Ba4Sn9Bi3 (P63/mmc) by r2SCAN+rVV10 => intermediate principal plasma energy normalized to the largest 0.56, solar absorptance of a flat surface 36 %, daylight transmittance at a film thickness of 10 nm 25 %, localised surface plasmon Q factor (−ε1/ε2) for 1550 nm light 0.76, reflectance at 1550 nm 73 %, 1550 nm reflectivity contrast between light polarizations 26 points
Ba3Ge2N2 (#11) by r2SCAN+rVV10 => incompressibility 47 GPa
GaPt8 (#139) by r²SCAN => ρ 19.90 g/cc, formation energy with respect to competing phases 8 meV atom⁻¹, cohesive energy 5.57 eV/atom, total DOS at the Fermi energy 1.00 per eV per atom
Ga2AgAsSe2 (#119) by r2SCAN+rVV10 => E_form -0.47 eV/atom
InZn2AgS4 (#121) by perturbation theory (r2SCAN) => ε∞ (AMSET input) 6.0
IrCaF6 (#148) by r²SCAN (remark: the magnetic order is undecided) => largest local moment 0.53 Bohr magnetons, μ_0M_s 0.10 T
Bi2WO6 (Pca21) by PBEsol, of the electrons alone, at long wavelengths => RI 2.531, optical anisotropy Δn 0.043
ZnCu2SiSe2S2 (#5) by r2SCAN+rVV10 => elastic shear modulus 34 GPa, modulus of elasticity in tension 91 GPa